CaLaAgSe<sub>3</sub> [P2<sub>1</sub>/m], neutral missing calcium atom, 24-atom supercell, referenced to the pure elements | HSE06 (remark: doubtful: it includes the strain energy of another functional's geometry) | E<sub>f</sub>: 6.28 eV
ZrCuSi<sub>2</sub> [P4/nmm] | r²SCAN | lattice parameter a: 3.691 Å | lattice parameter c: 9.085 Å
Mg<sub>3</sub>PtAl<sub>3</sub>Ge<sub>2</sub> [P-62m], substitutional silicon impurity at the germanium site, 1 in every 6 substituted | LAK (remark: doubtful: it includes the strain energy of another functional's geometry) | ΔE<sub>sub</sub>: 0.12 eV
InS [C2/m] | rev-vdW-DF2 | compression modulus: 29 GPa